Calculated properties

1. tetragonal SrCa2SnO [P4/mmm, No. 123]: LDA (remark: doubtful: the cell and its end members may not have kept one structure) ΔE_mix vs. Pm-3m Ca3SnO and Pm-3m Sr3SnO 25.73 meV atom⁻¹
2. rhombohedral Sc2MgS4 [R3m, No. 160]: r2SCAN (remark: without LO-TO splitting) highest phonon wavenumber at q = 0 (without LO–TO splitting) 423 1/cm
3. tetragonal MgTeO4 [I-4, No. 82], keeping the MgSeO4 lattice: HSE06 (remark: without LO-TO splitting) highest phonon wavenumber at q = 0 (without LO–TO splitting) 880 1/cm
4. In3Al2P4Bi [R3m]: M05 calculated minimum direct band gap 0.920 eV
5. orthorhombic AgCuAl2 [Pmmm, No. 47]: PBEsol (remark: without LO-TO splitting) highest phonon wavenumber at q = 0 (without LO–TO splitting) 253 1/cm
6. tetragonal SrRhIrGe2 [I-4m2, No. 119]: PET-OMat-S (machine-learned potential) cell volume per atom 20 A^3/atom
7. tetragonal Zr2TiGa [P4/mmm, No. 123]: r2SCAN+D3(BJ)-ATM DOS within ~0.2 eV of E_F 0.822 states/eV per atom, Fermi-surface average of v_F 2.946 10⁵ m/s
8. hexagonal CaPdTe [P-6m2, No. 187], keeping the SrPdTe lattice: PBEsol DOS within ~0.2 eV of E_F 0.256 states/eV per atom, Fermi-surface average of v_F 4.073 10⁵ m/s, directionally averaged bare plasma frequency 2.208 eV, unscreened plasma energy in the basal plane 2.346 eV, intraband plasma energy for polarisation parallel to the c axis 1.903 eV, orientation-averaged ρλ product 47.11 10⁻¹⁶ Ω m²
9. monoclinic SrCaMgTe3 [C2/c, No. 15]: CAM-B3LYP (remark: without LO-TO splitting) highest phonon wavenumber at q = 0 (without LO–TO splitting) 219 1/cm
10. tetragonal ordered TiCuSiAs0.5P0.5 [P4mm, No. 99]: r2SCAN mass density 5.666 g/cm³, average nearest-neighbor distance 2.483 Å, unit-cell parameter a 3.502 Å, lattice parameter c 9.196 Å, first-shell ⟨d⟩ at the Ti site 2.722 Å
11. tetragonal AuNi2Zn [I-4m2, No. 119], keeping the AuCu2Zn lattice: r2SCAN+rVV10 DOS within ~0.2 eV of E_F 1.134 states/eV per atom, Fermi-surface average of v_F 2.340 10⁵ m/s, spin polarisation in the vicinity of the Fermi level -69.43 %, maximum local spin moment 0.496 Bohr magnetons
12. NaCaSb [F-43m]: PET-OMat-S (machine-learned potential) cell volume per atom 34 A^3/atom